Within DFT-PBEsol, orthorhombic N2Ti3W (Imm2) (remark: doubtful: the average over energy may be far from the value at the Fermi level itself, and can even change the other way) is found to have an electronic density of states near the Fermi level (within about 0.2 eV) of 0.699 states/eV per atom.
Within DFT-r2SCAN, Ba4MgSe5 (R-3m) is found to have a lowest q = 0 optical phonon frequency ν_opt (minus sign if imaginary) of 38.79 cm-1.
tetragonal OSbTe (I4/mmm) was studied in DFT (LDA) (remark: doubtful: it includes the strain energy of another functional's geometry), where its formation energy from the elements equals -0.7 eV per atom.
orthorhombic ordered Ba0.25Sr0.5Ca0.25S (Cmmm) was studied in r2SCAN+D4 (remark: doubtful), where its electron band mass equals 0.44 m₀.